Simulation summary

formula; symmetry; functional; formation energy per atom [eV/atom]; experiment
Ga₄GeSb₂Se; I4̄, tetragonal; r2SCAN; -0.28; -
Ba₃BiO; P6₃/mmc, hexagonal; r2SCAN; -1.66; -
SrMgCr(PO₄)₂; P1̄, triclinic; r2SCAN+U; -2.82; -
Cu3In2GaTe6; C2; HSE06; -0.43; -
Y₃HgS; Pnma, orthorhombic; r2SCAN; -1.18; -
NiGeO₃; R3̄, rhombohedral; r2SCAN; -1.57; -
Li₂Sr₂Zn; C2/c, monoclinic; r2SCAN+rVV10; -0.05; -
CaNi6Si4; P-6m2; r2SCAN; -0.58; -
Cs₂HfTe₃; C2/c, monoclinic; r2SCAN; -1.25; -
LuHgIn; P6̄2m, hexagonal; r2SCAN; -0.42; -
FeF₂; P4₂/mnm, tetragonal; HSEsol; -2.56; formation enthalpy -711.6 kJ/mol (298 K)
InCrF₆; R3̄, rhombohedral; r2SCAN+U; -2.94; -
Bi₂InO₄F; C2/m, monoclinic; HSE06; -1.45; -
Sm₂InGe₂; P4/mbm, tetragonal; r2SCAN+rVV10; -0.87; -
Y2AuSi3; Fmmm; r2SCAN; -0.85; -
Zn₅OS₄; I4̄m2, tetragonal; r2SCAN; -1.06; -